{"formula": "AgF₆InRb₂", "sg": "#225", "xc": "optB88-vdW", "remark": "doubtful", "directional harmonic mean hole mass ⟨1/mh*⟩⁻¹ [m_e]": 2.017}